With PBEsol ΔSCF on r²SCAN+rVV10 geometries, we obtain for a C atom (bonded to H and 2 C, and to 2 W of the surface; one of 2 alike) of intact adsorbed (2,4-dimethylpentadienyl)(ethylcyclopentadienyl)ruthenium on adsorbate-free W (110) facet (coverage 0.88 per nm²) (remark: its lab check passed, but had no case like this; partly dissociated, with a bond stretched by over 18%) a core-level C 1s binding energy (from the Fermi level, calibrated to one measured line) of 284.51 eV.

Calculations on an O atom (bonded to 3 In and 1 Ga; to 2 In and 1 Ga without the defect; 3.89 Å from the defect) at an O vacancy (charge +2; the missing O was bonded to 2 In and 2 Zn; nearest metals Zn at 2.2 Å, Zn at 2.7 Å, In at 2.9 Å, Ga at 3.1 Å and Ga at 3.1 Å) in amorphous In-Ga-Zn-O (In:Ga:Zn = 3:1:1) with HSE06 on r²SCAN geometries (remark: such values missed their lab check; a learned potential made the glass) yield a quadrupole coupling C_Q of ¹⁷O of 3.20 MHz.

Calculations on Zn migration by the interstitial mechanism in diamond cubic Si (space group Fd-3m) (path: the lowest for long-range travel, charge +2) with r2SCAN (remark: this method missed its lab check) yield a lowest principal value of the saddle's elastic dipole less the ground state's orientation average (positive if it expands the crystal) of 1.1 eV, a middle principal value of the saddle's elastic dipole less the ground state's orientation average (positive if it expands the crystal) of 2.9 eV and a highest principal value of the saddle's elastic dipole less the ground state's orientation average (positive if it expands the crystal) of 2.9 eV.

Calculations on a free pair of neutral xenon and tungsten atoms (lowest electronic state found, relative to the separate atoms) with scalar-relativistic r²SCAN (remark: not checked against measurements) yield an interaction energy (0.9 Å apart) of 498.0 eV, an interaction energy (1 Å apart) of 321.1 eV and an interaction energy (1.1 Å apart) of 210.9 eV.